r2SCAN+rVV10 gives one W adatom on unsupported graphene with a hexagonal hexavacancy, one whole carbon ring taken out (at its landing site) (remark: the spin state depends on the k-mesh) a Hirshfeld moment of W of 2.66 μB and a net spin moment of 2 μB.

r2SCAN+rVV10 gives a single W adatom on suspended single-layer 1H-MoS₂ in which one vertical S pair is replaced by O (at its landing site) a Hirshfeld moment of W of 0.00 μB and a net spin moment of 0 μB.